Simulation summary

| compound | space group | functional | compression modulus [GPa] |
|---|---|---|---|
| Sc₄Ni₂Cu₃ | P3̄m1 | r2SCAN | 99 |